Computed values

We ran r2SCAN on r2SCAN+rVV10 geometries on a surface Zr atom (bonded to 6 O, and to S of the adsorbate; 1.6 Å below the adsorbate-free surface's top heavy atom) beside intact adsorbed MeSH on hydroxylated m-ZrO2(-111) at a bridging OH coverage of 4.5 nm⁻² (surface coverage 0.75 nm⁻²) (remark: at best metastable, as a reacted form is lower) and found that its Bader charge of Zr (ground state) is 2.62 e and its Bader charge of Zr (with the core hole, counting its charge) is 2.66 e. When a Zr atom (bonded to 3 N and 5 C, and to Al of the surface) of intact adsorbed ZrCp(NMe2)3 on clean Al(111) (surface coverage 0.91 nm⁻²) is calculated with r2SCAN on r2SCAN+rVV10 geometries (remark: partly dissociated, with a bond stretched by over 18%), the Bader charge of Zr (ground state) is 2.05 e, the Bader charge of Zr (with the core hole, counting its charge) is 1.61 e and the adsorbate's gain of Bader electrons with the core hole (which overstates the charge transfer) is 1.16. We ran r²SCAN on the Zr_Y–Ca_Y center in bixbyite Y2O3 (charge 0, on the Y site with 6 O at 2.28 Å and the Y site with 6 O at 2.25 to 2.33 Å, atom: Zr with 6 O at 2.06 to 2.23 Å, part of the defect) and found that its Bader charge of Zr (ground state) is 2.61 e. When a Zr atom (bonded to 4 O at 2.08 to 2.35 Å and 1 Ti at 3.72 Å; 1.9 Å from the defect's centre; 2.8 Å into the orthorhombic Hf0.5Zr0.5O2 from the electrode's outer plane that the polarization points towards) at an O vacancy (4.4 Å into the orthorhombic Hf0.5Zr0.5O2 from the electrode's outer plane that the polarization points towards) in a stack of orthorhombic Hf0.5Zr0.5O2 capacitor with TiN(111) electrodes is calculated with r²SCAN (remark: one small model of the interface; the stack's own moments are left out), the Bader charge of Zr (ground state) is 1.53 e and the gain of electrons on the atom with a core hole (in the bands within about 1 eV of the Fermi level) is 0.81. We ran r²SCAN on the Zr_Hf–Lu_Hf center in monoclinic HfO2 in P21/c (charge -1, atom: Zr with 7 O at 2.00 to 2.28 Å, part of the defect) and found that its Bader charge of Zr (ground state) is 2.65 e. We ran r2SCAN on r2SCAN+rVV10 geometries on a Zr atom (bonded to 4 Cl, and to 2 F of the surface) of intact adsorbed ZrCl4 on Si(100)-(2×1), with one F on each dimer atom (coverage 0.85 per nm²) (remark: at best metastable, as a reacted form is lower; less sure, as electrons probably drifted into a level that the hole pulls down) and found that its Bader charge of Zr (with the core hole, counting its charge) is 2.28 e and its adsorbate's gain of Bader electrons with the core hole (which overstates the charge transfer) is 0.19.